ZrAg3B2 (space group P6/mmm, hexagonal) by PET-OMat-S (machine-learned potential) (remark: without LO-TO splitting) => maximum zone-center phonon frequency (no LO-TO splitting) 508 cm⁻¹